Calculated properties

According to WC, Zn3TlInSe6 (R3, no. 146) has an alloy formation enthalpy from the R3 parent compounds Zn3In2Se6 and Zn3Tl2Se6 of 0.680 meV/atom.